Computed values

| Compound | Symmetry | Theory | Remark | Result |
|---|---|---|---|---|
| NaNbS3 | Pna21 | DD-r²SCANH with spin-orbit coupling | - | calculated bandgap 1.30 eV |
| Hf2GeTe2 | R3m, No. 160 | r²SCAN+rVV10 | - | mean atomic volume 26.4 A^3/atom |
| Li2ZrF6 | P-31m | r²SCAN | - | D_calc 3.69 g/cm³; energy above the lowest-energy combination of other phases -10 meV/atom; atomisation energy per atom 5.26 eV atom⁻¹ |
| rhombohedral BiI3 | R-3 | r²SCAN+D4, averaged at 300 K | - | mean hole effective mass mh* 2.31 m_e |
| Li4CdP2 | R-3m, No. 166 | r²SCAN+rVV10 | - | lowest optical phonon frequency at Γ 63 cm⁻¹; wavenumber of the highest vibrational mode at the Brillouin zone center with TO–LO splitting 443 cm⁻¹ |
| CrB-type NbB | Cmcm | r²SCAN | - | photon-energy span of the hyperbolic band 0.00 eV; metric chroma (C*) 8; CIELAB lightness 77; a* 2; b* 8; minimum principal-axis plasma energy ħω_p,min 4.19 eV |
| defect chalcopyrite ZnIn2Te4 | - | the Wannier-Mott model (on r²SCAN's masses and permittivity) | - | exciton radius in the hydrogenic Wannier-Mott model 51.1 angstrom; Eb (Wannier-Mott) 0.016 eV |
| RhSn2 | I4/mcm | r²SCAN | - | magnetization M 0.00 μB per atom |
| CsGaO2 | C2/c, No. 15 | r²SCAN | without LO-TO splitting | top zone-centre optical mode 659 cm⁻¹ |
| CaGa2Al2 | I4/mmm | GGA-PBEsol | - | electrical resistivity of a square nanowire 8 nm wide at 300 K 31.6 micro-ohm cm |
| SnI2 | Pmmn, No. 59 | r²SCAN, averaged at 300 K | - | mean hole effective mass mh* 0.47 m_e |
| BaZnO2 | P3121, No. 152 | r²SCAN+rVV10 | without LO-TO splitting | top zone-centre optical mode 638 cm⁻¹ |